crystal, case, functional, remark, result
non-crystalline In–Ga–Zn oxide with [In]:[Ga]:[Zn] = 3:1:1, "O atom (bonded to 2 In and 2 Zn; 2.75 Å from the defect) at interstitial H (charge +1; as a hydroxyl; nearest metals In at 2.5 Å, Ga at 2.6 Å, In at 2.7 Å, In at 2.7 Å and In at 2.7 Å)", HSE06 on r²SCAN geometries, such values missed their lab check; a learned potential made the glass, quadrupole coupling C_Q of ¹⁷O 3.10 MHz
amorphous GaZnO_x (Ga/Zn = 1/2), "O atom (bonded to 2 Ga and 1 Zn at 1.80 to 1.98 Å), non-defective cell, melt-quench realization 3", r²SCAN with semicore states, such values missed their lab check; a learned potential made the glass, quadrupole coupling C_Q of ¹⁷O 4.33 MHz
amorphous In-Zn oxide (In:Zn = 2:1), "O atom (bonded to 2 In and 2 Zn; 2.93 Å from the defect) at interstitial H (charge +1; as a hydroxyl; nearest metals Zn at 2.3 Å, Zn at 2.4 Å, In at 2.7 Å, Zn at 2.9 Å and In at 2.9 Å)", HSE06 on r²SCAN geometries, such values missed their lab check; a learned potential made the glass, quadrupole coupling C_Q of ¹⁷O 3.03 MHz
"InGaZnO₄ (amorphous, quench rate = 270 K/ps)", "O atom (bonded to 3 Ga; 3.42 Å from the defect) at an O vacancy (charge +2; the missing O was bonded to 1 In and 2 Ga; nearest metals Ga at 2.0 Å, In at 2.1 Å, In at 2.8 Å, Ga at 3.0 Å and Ga at 3.1 Å)", DFT-r2SCAN, such values missed their lab check; a learned potential made the glass, quadrupole coupling C_Q of ¹⁷O 6.59 MHz; field-gradient asymmetry η 0.30
non-crystalline In–Ga–Zn oxide with [In]:[Ga]:[Zn] = 1:3:6, "O atom (bonded to 2 Ga and 1 Zn; 2.86 Å from the defect) at an O vacancy holding two H (charge 0; as two H on metals; the missing O was bonded to 1 Ga and 3 Zn; nearest metals Ga at 1.6 Å, Zn at 2.1 Å, Zn at 2.2 Å, Zn at 2.7 Å and Zn at 3.4 Å)", HSE06 on r²SCAN geometries, such values missed their lab check; a learned potential made the glass, quadrupole coupling C_Q of ¹⁷O 4.43 MHz
amorphous InGaO_x (In/Ga = 1/2), "O atom (bonded to 3 Ga; 3.79 Å from the defect) at an O vacancy holding one H (charge -1; as H on metal; the missing O was bonded to 1 In and 2 Ga; nearest metals Ga at 1.6 Å, In at 1.7 Å, Ga at 2.1 Å, Ga at 3.2 Å and Ga at 3.8 Å)", HSE06 on r²SCAN geometries, "such values missed their lab check; a learned potential made the glass; metals trap two of the electrons, and in HSE06 such forms are almost never as stable as charge +1", quadrupole coupling C_Q of ¹⁷O 6.80 MHz
amorphous GaZnO_x (Ga/Zn = 5/1), "O atom (bonded to 2 Ga and 1 Zn at 1.84 to 2.03 Å), non-defective cell, melt-quench realization 8", r²SCAN with semicore states, such values missed their lab check; a learned potential made the glass, quadrupole coupling C_Q of ¹⁷O 5.14 MHz
amorphous InGaO_x (In/Ga = 2/1), "O atom (bonded to 4 In and 1 Ga at 1.95 to 2.56 Å), non-defective cell, melt-quench realization 8", LAK on r²SCAN geometries, such values missed their lab check; a learned potential made the glass, quadrupole coupling C_Q of ¹⁷O 1.69 MHz